DFT results

## initially bare amorphous HfO2, then modified (O replaced by 2 F: 10.0 per nm²), recoil ejection of HfF from the surface, kick along the outward normal to the group HfF as a whole with ligands that it shared with its neighbours, which has 3 Hf-O, 2 Hf-F and 1 F-Hf bonds to the surface and whose Hf lies 3.39 Å below the highest atom, 1.19 nm² cell at 0 K, one trajectory after a recoil of 18.36 eV, the departing fragment being the kicked atoms with any ligands that hung on them, less any that have broken away
r2SCAN molecular dynamics results
remark: may be off, as the trajectory didn't conserve energy well; a learned potential made the glass
maximum decelerating force on the outgoing fragment: 7.72 eV/Å
rise of the leaving fragment at the point of greatest force pulling it back: 1.10 Å